Simulation summary

[r²SCAN+rVV10] Si(100)-(2×1), with one H on each dimer atom, band of the umbrella of CH3 bonded to C (4 modes per cell) at the reacting site after the step Si-H* + Ir(acac)3 → Si-Ir(acac)2* + Hacac, 1.2 nm² cell (remark: the product may have lower forms): harmonic wavenumber (intensity-weighted mean) = 1374 cm-1
[DFT-r2SCAN] amorphous gallium zinc oxide with an atomic Ga:Zn ratio of 5:1, O atom (bonded to 2 Ga and 1 Zn; 2.07 Å from the defect) at an O vacancy (charge +2; the missing O was bonded to 3 Ga; nearest metals Ga at 1.5 Å, Ga at 2.0 Å, Ga at 2.8 Å, Ga at 3.0 Å and Ga at 3.4 Å) (remark: such values missed their lab check; a learned potential made the glass): quadrupole coupling C_Q of ¹⁷O = 6.33 MHz, field-gradient asymmetry η = 0.36
[r²SCAN+rVV10] polar orthorhombic HfO2 (space group Pca2_1) with 6.25% of the cations replaced by La and 6.25% by P, zero pressure, one Hf28La2P2O64 SQS (remark: the polar phase is strongly distorted): density = 9.622 g/cm³, effective polar phonon frequency = 246 cm-1
[HSE06 on r²SCAN+rVV10 geometries] B in place of Ga at the 180° domain wall on (11-20) in wurtzite GaN, the armchair inversion boundary, charge 0, one defect per 114 Å² of wall, wall moving held flat (remark: not checked against measurements): barrier for the wall to step through the defect (easier direction) = 2.225 eV, barrier for the wall to step through the defect (harder direction) = 2.225 eV, highest overall climb for the wall to pass the defect (easier direction) = 2.539 eV, highest overall climb for the wall to pass the defect (harder direction) = 2.539 eV, barrier for the same area of wall without the defect = 2.262 eV
[PBEsol on HSE06 geometries] zinc-blende GaP [F-43m], Hg on Ga's site, charge 0, spin 1/2, about Cs symmetry, nucleus: P with 4 Ga at 2.36 Å, 7.84 Å from the atom with the most spin, mean of 2 alike (remark: probably depends on the cell's size; sensitive to the k-mesh): net spin on the atom (in its Voronoi cell) = 0.019 electrons
[CCSD(T)//ωB97X-D3(BJ)] metathesis reaction Ti(C2H5)Cl3 + Zn(C2H5)2 → Ti(C2H5)2Cl2 + Zn(C2H5)Cl in the gas phase (remark: not checked against measurements): reaction enthalpy at 298 K = 14.0 kJ/mol
[HSE06 + transition-state theory with a kT/h prefactor] O vacancy near the interface of SiO2 on relaxed Si0.25Ge0.75(001), 1.4 Å into the amorphous SiO2 from interface 1, total charge 0, reaction: Si-Si + H2 → Si-H + H-Si (remark: one path at one site in one model; the reactants have a lower arrangement; not checked against measurements): log10 of the zero-point-corrected forward rate per second (at 125 °C) = -20.3, log10 of the zero-point-corrected forward rate per second (at 400 °C) = -6.5
[ωB97M-V/SMD//B3LYP-D4 with no outer waters] [TaO(C2H4NO2)(OH)4]2− in water, distorted octahedral, singlet, ligand bound by 1 amine N; ligand, in any protonation state: glycinate: HOMO energy = -9.672 eV, LUMO energy (may be a diffuse state) = 0.942 eV, continuum solvation energy = -853.7 kJ/mol, dipole moment (about the center of mass) = 13.90 D
[DFT-HSE06] FeSi-type RuSi [P213], interstitial K (remark: an unsure finite-size correction; the carriers may be the host's own; a lower state may be missing; the guest may have taken a host atom's site; spin-orbit coupling matters here, and is left out; this method missed its lab check): transition level above valence band (+1/0) = 0.27 eV, transition level below conduction band (+1/0) = 0.48 eV
[r²SCAN+rVV10 on r²SCAN geometries] ZnTe [F-43m], (111) cleavage, complementary Zn- and Te-terminated surfaces, initial interplanar distance 2.65 Å at the cleavage plane (remark: not checked against measurements; may depend on the slab's thickness): relaxed work of separation (both faces together, in the 1×1 cell) = 1.982 J/m², rigid work of separation (both faces together, unrelaxed) = 2.18 J/m²
[transition-state theory with Eckart tunneling on ωB97M-V//ωB97X-D3(BJ)] gas-phase silylation reaction Zr(N(CH3)2)4 + Si2H6 → Zr(N(CH3)2)3(SiH3) + SiH3N(CH3)2 (remark: not checked against measurements): log10 of the rate constant in cm³ molecule⁻¹ s⁻¹ (100 °C, high-pressure limit) = -23.3, log10 of the rate constant in cm³ molecule⁻¹ s⁻¹ (200 °C, high-pressure limit) = -21.9, log10 of the rate constant in cm³ molecule⁻¹ s⁻¹ (300 °C, high-pressure limit) = -20.8, log10 of the rate constant in cm³ molecule⁻¹ s⁻¹ (400 °C, high-pressure limit) = -20.0
[r²SCAN+rVV10] hydroxylated m-HfO2(-111) with 2.3 terminal and 2.3 bridging OH groups per nm², band of the O-H stretch of OH bonded to Hf (one mode per cell) at the reacting site before the step O-H* + SiCl4 → O-SiCl3* + HCl, lateral cell size 1.3 nm² (remark: such values missed their lab check in r2SCAN+rVV10): harmonic wavenumber = 3809 cm-1, anharmonic wavenumber (Morse estimate) = 3623 cm-1, harmonic wavenumber with D in place of H = 2772 cm-1
[PBEsol on HSE06 geometries] ZnO, S–vacancy defect pair (S_O–V_Zn), charge -1, spin 1/2, about Cs symmetry, nucleus: Zn with 3 O at 1.95 to 1.96 Å and 1 S at 2.30 Å, 2.3 Å from the atom with the most spin, mean of 2 alike (remark: this charge is never the stable one; the isotropic part lacks core polarization): isotropic ⁶⁷Zn hyperfine coupling a = -4.72 MHz, axial ⁶⁷Zn hyperfine coupling b (A∥ = a + 2b) = 2.00 MHz
[binary-encounter-Bethe (BEB) theory on G0W0 levels//ωB97X-D3(BJ)] gaseous V(NEtMe)4, name: tetrakis(ethylmethylamido)vanadium (remark: not checked against measurements): peak total electron-impact ionization cross section = 52.5 Å², electron energy at the peak of the ionization cross section = 73 eV
[r²SCAN+rVV10] polar Pca2_1 HfO2(001) slab between the (110) faces of two tungsten electrodes shorted together, 8 cation planes thick, bcc W strained to fit the film, abrupt single-domain model, polarization counted from cubic fluorite, with 1/2 H added for each outermost cation at its top interface (remark: not checked against measurements; such voltages were far off in lab checks, mostly with the wrong sign): built-in voltage (top electron barrier minus bottom, at zero displacement field) = 0.01 V
[PBEsol on HSE06 geometries] GaN, Sc–N defect pair (Sc_Ga–N_i), charge +2, spin 1/2, about Cs symmetry, nucleus: Ga with 4 N at 1.94 to 1.96 Å, 3.57 Å from the atom with the most spin: quadrupole coupling eQVzz/h of ⁶⁹Ga = -4.72 MHz, net spin on the atom (in its Voronoi cell) = 0.000 electrons
[r²SCAN ΔSCF on r²SCAN+rVV10 geometries] bare Mo(110), C atom (bonded to H and 2 C, and to 2 Mo of the surface; one of 2 alike) of intact adsorbed CpH, coverage 0.89 per nm² (remark: not checked against measurements): core-level C 1s binding-energy shift (relative to C bonded to H and 2 C in gaseous CpH, C-C 1.35 to 1.49 Å, after adding the adsorbate-free surface's work function) = -1.06 eV, initial-state part of the C 1s shift (relative to C bonded to H and 2 C in gaseous CpH, C-C 1.35 to 1.49 Å, after adding the adsorbate-free surface's work function) = 1.88 eV, final-state (screening) part of the C 1s shift (relative to C bonded to H and 2 C in gaseous CpH, C-C 1.35 to 1.49 Å, after adding the adsorbate-free surface's work function) = -2.94 eV
[DFT-PBEsol] amorphous SiO2 surface carrying 4.1 × 10¹⁴ OH/cm², band of the bend of OH bonded to Si (mixed with the motion of the slab's own bonds; the lower in wavenumber of 2 such; one mode per cell) at the reacting site before the step O-H* + SiPh(OMe)3 → O-SiPh(OMe)2* + MeOH, lateral cell size 1.5 nm² (remark: not checked against measurements; one small patch, and a learned potential made the glass; less sure, as it couples to atoms that were held; rough, from few k-points): infrared intensity (per cell, summed over both in-plane directions) = 380 km/mol
[r²SCAN+rVV10] W(CO)6 on freestanding 1L-WSe2, non-dissociative adsorption, θ = 0.66 nm⁻²: deformation energy of the surface = 0.00 eV, deformation energy of the adsorbate = 0.00 eV, interaction energy of the deformed adsorbate and surface = -0.37 eV, nonlocal dispersion term of the adsorption energy = -0.33 eV
[r²SCAN+rVV10//rev-vdW-DF2] elementary step H2* → 2 H* on the Al-terminated (110) surface of Al3Ta bearing 10.0 preadsorbed C per nm², simulation cell of 1.4 nm² in the surface plane (remark: the same calculation in rev-vdW-DF2 missed its lab check on clean surfaces' barriers; the surface itself rearranges; the layer rearranges into a lower form than its reference; counts from the reactant's rearranged layer; may include a further rebuilding of the surface; a lower path may have been missed): activation barrier from the adsorbed reactant = 0.33 eV
[rev-vdW-DF2//r²SCAN+rVV10] hydroxylated α-Al2O3(0001), with 15.3 bridging OH per nm², reaction O-H* + Co(iPr-amd)2 → O-Co(iPr-amd)* + HiPr-amd (first ligand exchange; iPr-amd = N,N'-diisopropylacetamidinato), 1.37 nm² cell (remark: r2SCAN+rVV10 missed its lab check on barriers; the path ends above the lowest product, and the step's own rise may be far lower): overall barrier (largest rise from any state to a later one, desorption included) = 1.10 eV
[LC-ωPBE-D3(BJ)/SMD//B3LYP-D4] the aqueous cleavage of the Si-N bond of Si(NH2)2-NH in the ring Si(NH2)2NH(SiH2NH)3 (a cluster model of silicon nitride) by F⁻, 3 further explicit waters, etchant at 1 mol/L, associative path (remark: this method missed its lab check): Gibbs energy of the reactant complex relative to the separated reactants (25 °C) = 25.5 kJ/mol, Gibbs energy of the first transition state relative to the separated reactants (Si-F forms, 25 °C) = 76.4 kJ/mol, Gibbs energy of the first intermediate relative to the separated reactants (adduct, 25 °C) = 43.4 kJ/mol, Gibbs energy of the second transition state relative to the separated reactants (H transfer, 25 °C) = 92.2 kJ/mol, Gibbs energy of the second intermediate relative to the separated reactants (adduct, 25 °C) = 86.7 kJ/mol, Gibbs energy of the third intermediate relative to the separated reactants (adduct, 25 °C) = 87.0 kJ/mol
[optB88-vdW on rev-vdW-DF2 geometries] clean Nb(110), ordered monolayer of the thiol C18H38S (R-SH → RS* + ½ H2, R = octadecyl), grafting density 4.34 molecules/nm², 1 per simulation cell (remark: not checked against measurements; noisy by about 0.05 eV): work function of the uncoated surface = 4.71 eV
[DFT-r2SCAN] 3C-SiC, Pd interstitial defect, lowest-energy state along the hop path (remark: not checked against measurements): lowest principal value of the elastic dipole (positive if it expands the crystal) (charge +1, Fermi level at the valence band top) = 19.8 eV, middle principal value of the elastic dipole (positive if it expands the crystal) (charge +1, Fermi level at the valence band top) = 24.1 eV, highest principal value of the elastic dipole (positive if it expands the crystal) (charge +1, Fermi level at the valence band top) = 36.9 eV
[DFT-r2SCAN] a-InGaZnO (In:Ga:Zn = 4:2:3), Zn atom (bonded to 4 O; to 5 O without the defect; 2.73 Å from the defect) at an O vacancy (charge +2; the missing O was bonded to 1 In, 1 Ga and 1 Zn; nearest metals In at 2.3 Å, Zn at 2.7 Å, Zn at 2.7 Å, Ga at 3.2 Å and Ga at 3.4 Å) (remark: such values missed their lab check; a learned potential made the glass; includes a lasting rearrangement of the glass): quadrupole coupling C_Q of ⁶⁷Zn = 37.9 MHz, field-gradient asymmetry η = 0.31
[PBE0-D3(BJ)/SMD//B3LYP-D4] reaction H2O2 + Ge(GeH3)(OGeH3)3 → H2O + Ge(OGeH3)4 in aqueous solution, non-ionized species at 1 mol·L⁻¹ in pure water, solvent not modeled explicitly (remark: checked against only a few measurements): Gibbs energy of reaction at 25 °C = -352.3 kJ/mol
[DFT-HSE06] zinc-blende GaAs [F-43m], Pd on Ga's site, charge 0, spin 3/2, about Td symmetry, nucleus: Ga with 4 As at 2.45 Å, 8.01 Å from the atom with the most spin, mean of 12 alike (remark: the ground state is unsure): net spin on the atom (in its Voronoi cell) = 0.007 electrons, net s spin on the atom (in its PAW sphere) = 0.001 electrons, net p spin on the atom (in its PAW sphere) = 0.005 electrons, net d spin on the atom (in its PAW sphere) = 0.001 electrons
[r²SCAN+rVV10] bare zinc-blende ZnS(110), C atom (bonded to 3 H and N; one of 2 alike) of intact adsorbed SiMe3(NMe2), surface coverage 0.82 nm⁻²: shortest bond length C-H = 1.09 Å, longest bond length C-H = 1.10 Å, bond length C-N = 1.48 Å, height above the adsorbate-free surface's top heavy atom = 1.9 Å
[PW6B95-D3(BJ)//ωB97X-D3(BJ)] metathesis reaction WBr5 + SiH2I2 → WBr4I + SiH2BrI in the gas phase (remark: not checked against measurements; strong spin-orbit coupling is left out): reaction enthalpy at 298 K = -10.8 kJ/mol
[DFT-r2SCAN] baddeleyite (ZrO2), Sr–H defect pair (Sr_Zr–H_i), charge -1, atom: Sr with 7 O at 2.29 to 2.46 Å, part of the defect: Bader charge of Sr (ground state) = 1.59 e
[DFT-r2SCAN] amorphous indium gallium oxide with an atomic In:Ga ratio of 1:5, O atom (neighbours Ga at 1.85 Å (which has 4 O), Ga at 1.93 Å (5 O), Ga at 1.99 Å (4 O); 2.76 Å from the defect) at an O vacancy holding one H (charge 0; as H on metal; the missing O was bonded to 3 Ga; nearest metals Ga at 1.8 Å, Ga at 2.1 Å, Ga at 2.1 Å, In at 3.2 Å and Ga at 3.4 Å) (remark: not checked against measurements; a learned potential made the glass; it may ionize in a larger cell; this form is never the stable one in HSE06): isotropic ¹⁷O hyperfine coupling = -79.2 MHz, principal ¹⁷O hyperfine value (smallest in size) = -73.4 MHz, principal ¹⁷O hyperfine value (middle in size) = -74.0 MHz, principal ¹⁷O hyperfine value (largest in size) = -90.2 MHz
[DD-RSH-CAM] cristobalite-like GeSe2 [I-42d], Ir on Ge's site (remark: spin-orbit coupling matters here, and is left out; less sure for a partly filled d or f shell; the carriers may be the host's own): transition level above valence band (-1/-3) = 2.24 eV, transition level below conduction band (-1/-3) = 0.61 eV